Q: What does HSE06 + transition-state theory with a kT/h prefactor give for a Si dangling bond (backed by one Ge, one O and one Si) near the interface of HfO2/SiO2 on Si0.75Ge0.25(001) strained to Si (0.6 Å into the Si0.75Ge0.25 from interface 1, the upper (001) face of Si0.75Ge0.25 against SiO2, total charge +1, reaction: Si-H + H on an anion → bare Si + H2) (remark: one path at one site in one model; this method missed its lab check)?
A: The log10 of the ZPE-corrected reverse rate constant in s⁻¹ at 125 °C is 9.0 and the log10 of the ZPE-corrected reverse rate constant in s⁻¹ at 400 °C is 10.8.

Q: What does PBEsol on rescaled r2SCAN geometries give for a substrate-free layer, 0.67 nm thick, parallel to the (111) plane of iridium (Ir) (Fm-3m) (thickness of 3 atomic planes) (remark: this method missed its lab check on elements' work functions)?
A: The work function Φ is 5.51 eV.

Q: What does r2SCAN+rVV10 give for EtSH adsorbed on bare cubic TaN(100), distorted (0.65 intact molecules per nm²) (remark: the thin slab distorts; the surface is metastable, as it has a lower form)?
A: The slab deformation energy is 0.12 eV, the adsorbate deformation energy is 0.01 eV, the interaction energy between the deformed adsorbate and the deformed surface is -1.29 eV and the nonlocal dispersion contribution to the adsorption energy is -0.35 eV.

Task: estimate the r2SCAN result for wurtzite-type AlN with zinc substituted on 16.7% and hafnium on 16.7% of the cation sites (zero stress, one Al<sub>32</sub>Zn<sub>8</sub>Hf<sub>8</sub>N<sub>48</sub> special quasirandom structure (SQS)) (remark: not checked against measurements).
Answer: unit-cell parameter a 3.218 Å and c-axis length 5.067 Å

Task: estimate the rev-vdW-DF2 result for the surface reaction TiNCl<sub>2</sub>_ads → TiNCl_ads + Cl_ads on TiN(100), N/Ti termination (remark: this method missed its lab check).
Answer: activation energy from the adsorbed reactant 1.48 eV

Task: estimate the LAK result for hexagonal Laves phase LuOs<sub>2</sub> (at the r2SCAN equilibrium geometry).
Answer: Sharvin conductance per unit area through the (0001) plane 0.898 ×10¹⁵ S/m², Sharvin conductance per unit area through the (10-10) plane 0.498 ×10¹⁵ S/m², Sharvin conductance per unit area through the (11-20) plane 0.508 ×10¹⁵ S/m² and Sharvin conductance per unit area through the (10-11) plane 0.668 ×10¹⁵ S/m²

Q: What does ωB97M-V//ωB97X-D3(BJ) give for the gas-phase silylation TiI4 + Si2Cl6 → Ti(SiCl3)I3 + SiCl3I (remark: not checked against measurements)?
A: The singlet TS enthalpy relative to isolated reactants (T = 298 K) is 219.4 kJ mol⁻¹.

Q: What does CCSD(T)//ωB97X-D3(BJ) give for electron-impact dissociative attachment of CHFClBr gas forming CHClBr and F⁻ (remark: not checked against measurements)?
A: The reaction threshold energy from thermochemistry at 0 K is 1.25 eV.

Q: What does RPBE//rev-vdW-DF2 give for the reaction Ru(C6H6)(chd)(g) + 3 [Al(N(CH3)2)3]2(g) → RuAl6(s) + chd(g) + C6H6(g) + 17/2 HN(CH3)2(g) + 19/2 CH3NCH2(g) + 1/2 H2(g) (chd: 1,3-cyclohexadiene) (remark: this method missed its lab check, putting depositions too far uphill)?
A: The electronic energy of reaction is 10.69 eV, the Gibbs free energy of reaction at 200 °C and 1 bar partial pressure of each gas is -3.90 eV, the Gibbs free energy of reaction at 300 °C and 1 bar partial pressure of each gas is -6.68 eV and the Gibbs free energy of reaction at 400 °C and 1 bar partial pressure of each gas is -9.44 eV.

Task: estimate the optB88-vdW//rev-vdW-DF2 result for CH<sub>3</sub>NC(CH<sub>3</sub>)NCH* + O* -> CH<sub>3</sub>NC(CH<sub>3</sub>)NC* + OH* on Cu (111) (remark: not checked against measurements).
Answer: surface reaction energy ΔE, each adsorbate in its own cell -0.43 eV

Task: estimate the HSE06 ΔSCF on r2SCAN+rVV10 geometries result for a C atom (in C2F3O2; bonded to 3 F and C) of the adsorbed product of the step OH* + CF3COOH → O2CCF3* + H2O on α-cristobalite SiO<sub>2</sub>(101) slab with single (Q3) silanols at a coverage of 4.9 nm⁻² (areal coverage of 0.61 per square nanometer) (remark: its lab check passed, but had no case like this; the product may have lower forms).
Answer: C 1s core ionization energy (relative to the vacuum level of the surface with no adsorbate, calibrated using one experimental peak) 298.75 eV

Task: estimate the ωB97M-V//r2SCAN+rVV10 with a CCSD(T) cluster correction result for the reaction Ge2H6(g) → GeH3* + GeH3* (dissociative adsorption; GeH3 goes to the Si atom and GeH3 to the C atom) at the two atoms of one dimer (bare Si and bare C) on hydrogen-passivated (2×1) reconstruction of the silicon (001) surface, outside the reaction site (2.36 nm² supercell) (remark: not checked against measurements; other bonds change too; the product isn't quite the equation's).
Answer: overall reaction energy, from the separated reactants to the product -1.05 eV